Simulation summary

| Crystal | Symmetry | System | Theory | Work function [eV] |
|---|---|---|---|---|
| CuPtRhMg3Y3(11-20) | P-6 | 2 Mg termination above RhPtCu | DFT-r2SCAN | 3.41 |